DFT results

[r2SCAN-D4//ωB97X-D3(BJ)] gas-phase EI fragmentation SnCl3I + e⁻ → [SnCl2I]⁺ + Cl + 2e⁻ (remark: not checked against measurements): 0 K thermochemical threshold energy = 11.78 eV
[B2GP-PLYP-D3(BJ)//ωB97X-D3(BJ)] PbBr(g) + e⁻ → Pb⁻(g) + Br(g) (remark: not checked against measurements): 0 K thermochemical threshold energy = 2.44 eV
[ωB97M-V//ωB97X-D3(BJ)] gas-phase dissociative electron attachment e⁻ + SiH3(CH2SiMe3) → SiH2(CH2SiMe3)⁻ + H (remark: not checked against measurements): 0 K thermochemical threshold energy = 2.56 eV
[r2SCAN-D4//ωB97X-D3(BJ)] gas-phase dissociative ionization e⁻ + BMe2F → BMe2⁺ + F + 2 e⁻ (remark: not checked against measurements): 0 K thermochemical threshold energy = 13.23 eV